{"compound": "GeIrSc", "space_group": "No. 62", "system": "r²SCAN meta-GGA geometry, axes labelled c, a, b from longest to shortest", "method": "HSE06 hybrid DFT", "remark": "its Fermi surface is small, so slight doping could change this greatly", "average Fermi velocity [×10⁵ m/s]": 2.52}
{"compound": "InRuSc2", "space_group": "No. 123", "system": "structure optimized with r2SCAN", "method": "DFT (PBEsol)", "average Fermi velocity [×10⁵ m/s]": 6.34}
{"compound": "D019 Cd3Mg", "space_group": "No. 194", "system": "structure optimized with r2SCAN", "method": "DFT (PBEsol)", "average Fermi velocity [×10⁵ m/s]": 11.4}
{"compound": "Al2BaSi2", "space_group": "No. 62", "system": "r²SCAN meta-GGA geometry, axes labelled c, a, b from longest to shortest", "method": "HSE06 hybrid DFT", "remark": "its Fermi surface is small, so slight doping could change this greatly", "average Fermi velocity [×10⁵ m/s]": 3.56}
{"compound": "B2 OsTi", "system": "structure optimized with r2SCAN", "method": "r2SCAN with spin–orbit coupling", "average Fermi velocity [×10⁵ m/s]": 7.33}
{"compound": "arsenopyrite-type CoSb2", "system": "r²SCAN meta-GGA geometry, axes labelled c, a, b from longest to shortest", "method": "LAK", "remark": "its Fermi surface is small, so slight doping could change this greatly", "average Fermi velocity [×10⁵ m/s]": 3.08}
{"compound": "BaPt2", "space_group": "No. 227", "system": "structure optimized with r2SCAN", "method": "LAK", "average Fermi velocity [×10⁵ m/s]": 4.62}
{"compound": "NiPPd", "space_group": "No. 189", "system": "structure optimized with r2SCAN", "method": "r2SCAN with spin–orbit coupling", "average Fermi velocity [×10⁵ m/s]": 3.91}
{"compound": "Al5Ba5Pb", "space_group": "No. 187", "system": "structure optimized with r2SCAN", "method": "r2SCAN with spin–orbit coupling", "average Fermi velocity [×10⁵ m/s]": 4.66}
{"compound": "As4BaCu8", "space_group": "No. 87", "system": "structure optimized with r2SCAN", "method": "r2SCAN with spin–orbit coupling", "average Fermi velocity [×10⁵ m/s]": 4.95}
{"compound": "Co2Ga7Mg3", "space_group": "No. 15", "system": "DFT-r2SCAN optimised structure, a_0 < c_0 < b_0", "method": "HSE06 hybrid DFT", "average Fermi velocity [×10⁵ m/s]": 5.58}
{"compound": "PbNb3S6", "space_group": "P63/mcm", "system": "r2SCAN structure", "method": "DFT (PBEsol)", "average Fermi velocity [×10⁵ m/s]": 3.57}
{"compound": "Nb5OPt3", "space_group": "No. 193", "system": "structure optimized with r2SCAN", "method": "DFT (PBEsol)", "average Fermi velocity [×10⁵ m/s]": 3.24}
{"compound": "Ir3MgSi7", "space_group": "No. 167", "system": "structure optimized with r2SCAN", "method": "LAK", "average Fermi velocity [×10⁵ m/s]": 4.31}
{"compound": "PRhTa", "space_group": "No. 62", "system": "r²SCAN meta-GGA geometry, axes labelled c, a, b from longest to shortest", "method": "DFT (PBEsol)", "average Fermi velocity [×10⁵ m/s]": 3.06}
{"compound": "NbNiP2", "space_group": "Pnma", "system": "r2SCAN structure, axes b < a < c", "method": "r2SCAN meta-GGA", "average Fermi velocity [×10⁵ m/s]": 3.95}
{"compound": "NaSi6", "space_group": "Cmcm", "system": "r2SCAN structure, axes a < b < c", "method": "HSE06 hybrid DFT", "average Fermi velocity [×10⁵ m/s]": 8.20}
{"compound": "Ni3In2S2", "space_group": "R-3m", "system": "r2SCAN structure", "method": "DFT (PBEsol)", "average Fermi velocity [×10⁵ m/s]": 3.48}
{"compound": "CrB-type NiZr", "system": "DFT-r2SCAN optimised structure, a_0 < c_0 < b_0", "method": "r2SCAN meta-GGA", "remark": "the lattice has imaginary phonons at 295 K in one or more functionals", "average Fermi velocity [×10⁵ m/s]": 4.43}
{"compound": "Se3Ta", "space_group": "No. 11", "system": "r²SCAN meta-GGA geometry, axes labelled c, a, b from longest to shortest", "method": "HSE06 hybrid DFT", "remark": "without dispersion, so weakly bound layers or chains may lie too far apart; its Fermi surface is small, so slight doping could change this greatly", "average Fermi velocity [×10⁵ m/s]": 2.29}
{"compound": "La3Pd4Zn4", "space_group": "No. 71", "system": "r2SCAN-optimized geometry with lattice parameters a < b < c", "method": "LAK", "average Fermi velocity [×10⁵ m/s]": 4.91}
{"compound": "As2Ni4Sc", "space_group": "No. 136", "system": "structure optimized with r2SCAN", "method": "LAK", "average Fermi velocity [×10⁵ m/s]": 3.00}
{"compound": "Ag2MgZn", "space_group": "No. 225", "system": "structure optimized with r2SCAN", "method": "LAK", "average Fermi velocity [×10⁵ m/s]": 14.5}
{"compound": "AlPtY", "space_group": "No. 62", "system": "r²SCAN meta-GGA geometry, axes labelled c, a, b from longest to shortest", "method": "LAK", "average Fermi velocity [×10⁵ m/s]": 5.03}